First-principles data

Within DFT (r2SCAN), a neutral Ba-on-Ga antisite defect (BaGa) (site 2 of 5) in ordered BaIn0.5Ga3.5 (space group P-4m2) (supercell of 30 atoms) is found to have a density of electronic states g(E) within roughly 0.4 eV on either side of the Fermi level of 0.273 states/eV per atom.
Within DFT (r2SCAN), Ca replacing Sr (CaSr) (14-fold site) in Sr9Sn3O2 (space group P-3m1) (11.1% Ca doping) is found to have a calculated energy gap between occupied and unoccupied states of 0.156 eV.
SrCuIn3 (space group I4mm) was studied in DFT-PBEsol, where its V/N equals 24.2 A^3/atom.
the (1 1 0) NiTaO4 surface (space group I41md) (film thickness 4.6 Å) was studied in r²SCAN+rVV10 (remark: doubtful: it includes the strain energy of another functional's geometry), where its γ_surf equals 1.28 J/m^2.
Within r²SCAN+D3(BJ), a neutral vacancy on the Ga sublattice (VGa) (site 2 of 2) in InGa3Al2N6 (space group P2) (24-atom supercell, referenced to the pure elements) (remark: doubtful: it includes the strain energy of another functional's geometry) is found to have an E_f of 7.33 eV.
Ga substituting for Zn in Y4Ag3Zn (space group P4/mmm) (1 in 4) was studied in hybrid DFT (HSE06), where its density of electronic states g(E) within roughly 0.4 eV on either side of the Fermi level equals 0.577 states/eV per atom.
Within PBEsol+DMFT, ZrCo2P2 (space group I4/mmm) is found to have a largest local d moment surviving at long times in the paramagnet of 0.274 μB, a largest instantaneous d-shell magnetic moment of 1.341 μB and a quasiparticle mass enhancement of 1.450.
the (1 0 0) TiTa surface (space group P4/nmm) (film thickness 14.7 Å) was studied in r²SCAN+SOC, where its density of electronic states g(E) within roughly 0.2 eV on either side of the Fermi level equals 1.503 states/eV per atom.
Within HSE03, Ga substituting for In in chalcopyrite AgInSe2 (space group I-42d) (1 in 10) is found to have a calculated largest energy gap near the Fermi level of 0.843 eV and a calculated energy gap between occupied and unoccupied states of 0.843 eV. Experimentally, undoped AgInSe2 (chalcopyrite, I-42d) has a band gap of 1.2 eV (direct).
the (1 0 0) TaNi4Ga surface (space group C2/m) (film thickness 8.5 Å) was studied in hybrid DFT (HSE06) (remark: doubtful: it includes the strain energy of another functional's geometry), where its γ_surf equals 1.94 J/m^2.
A neutral In-on-Pd antisite defect (InPd) in ErPd2In (space group Fm-3m) (32-atom supercell, referenced to the pure elements) was studied in DFT (r2SCAN) (remark: doubtful: it includes the strain energy of another functional's geometry), where its E_f equals 1.47 eV.
Within hybrid DFT (HSE06), Ni substituting for Cu in YCuOSe (space group P4/nmm) (1 in 8) is found to have a calculated energy gap between occupied and unoccupied states of 2.191 eV, a total magnetic moment per cell of 1 μB and a maximum spin magnetic moment on a single atom of 0.916 μB.
A thin film exposing the (0001) face of Mn2Bi3 (about 9 Å thick, with chromium in place of the outermost manganese) was studied in AM05, where its magnetic moment per atom equals 1.34 Bohr magnetons per atom.
Within DFT (r2SCAN), a neutral vacancy on the Nb sublattice (v_Nb) (site 3 of 3) in Nb3VN4 (space group P3m1) (supercell of 32 atoms) is found to have a density of electronic states g(E) within roughly 0.4 eV on either side of the Fermi level of 0.510 states/eV per atom.
Within hybrid DFT (HSE06), HfIn2 (space group P4/mmm) is found to have a density of electronic states g(E) within roughly 0.4 eV on either side of the Fermi level of 0.572 states/eV per atom.
Ni3Sb2As2 (space group P21/c) was studied in DFT (r2SCAN), where its formation energy equals -0.21 eV atom⁻¹.
Within r²SCAN+SOC, WB4 (space group P63/mmc) is found to have a density of electronic states g(E) within roughly 0.2 eV on either side of the Fermi level of 0.093 states/eV per atom.
Sc4CTeS (space group Imma) was studied in mTASK, where its density of electronic states g(E) within roughly 0.4 eV on either side of the Fermi level equals 0.533 states/eV per atom.
Hf replacing Ca (HfCa) in CaPd4Bi2 (space group P42/mnm) (1/4 substitution) was studied in DFT (r2SCAN), where its density of electronic states g(E) within roughly 0.4 eV on either side of the Fermi level equals 0.497 states/eV per atom.
Within DFT (r2SCAN), Mo substituting for Al in AlSb (space group F-43m) (1 in 16) is found to have an a-axis length of 6.180 angstrom, an avg. dopant–NN distance (4 neighbors) of 2.658 angstrom and a relative change in mean atomic volume of 0.172 %.
Nb replacing Re (NbRe) in SrReF6 (space group R-3) (1/4 substitution) was studied in DFT-PBEsol, where its total magnetic moment per cell equals 9.926 μB and its maximum spin magnetic moment on a single atom equals 2.340 μB.
The (110) surface of Y5RuCu4 (space group P4/mmm) (7.2 Å film) was studied in DFT-PBEsol, where its workfunction equals 3.41 eV.
Within DFT-PBEsol, a neutral P vacancy (next to 4 Ga) in In2Ga3P3S3 (space group Pm) (33-atom cell) (remark: doubtful) is found to have a total magnetic moment per cell of 0.333 μB and a maximum spin magnetic moment on a single atom of 0.060 μB.
The (11-20) surface of Zr2AlN (space group R-3m) (9.6 Å film) was studied in hybrid DFT (HSE06), where its density of electronic states g(E) within roughly 0.2 eV on either side of the Fermi level equals 0.356 states/eV per atom.
ScHfMo4 (space group F-43m) was studied in hybrid DFT (HSE06), where its density of electronic states g(E) within roughly 0.4 eV on either side of the Fermi level equals 0.673 states/eV per atom.
A neutral vacancy on the Mn sublattice (VMn) in K4MnBr6 (space group R-3c) (supercell of 44 atoms) was studied in PBEsol+DMFT, where its largest local d moment surviving at long times in the paramagnet equals 4.865 μB and its largest instantaneous d-shell magnetic moment equals 4.878 μB.
Within hybrid DFT (HSE06), MnPt2Se6 (space group C2/m) is found to have a magnetic moment per atom of 0.33 Bohr magnetons per atom.
Within HSE06+D3, an isolated sheet of ordered GaTe0.25Se0.25S0.5 (space group Pm) (1-layer slab) (remark: doubtful) is found to have an EA of 3.47 eV.
Within hybrid DFT (HSE06), the (1 0 0) ordered Mg0.4Zn0.6Se surface (space group I-4m2) (film thickness 6.1 Å) is found to have a calculated VBM–CBM gap of 2.85 eV.
Within mBJ, Pd replacing Si (PdSi) in orthorhombic MgSiN2 (1/8 substitution) is found to have a total magnetic moment per cell of 2 μB and a maximum spin magnetic moment on a single atom of 0.770 μB.
Within HSE03, the (0 0 1) BaCdO2 surface (space group Pnma) (film thickness 17.9 Å) is found to have a calculated VBM–CBM gap of 2.30 eV.
Y2Sc2CSn2 (space group I4/mmm) was studied in MACE-MPA-0 (machine-learned potential), where its incompressibility equals 77 GPa.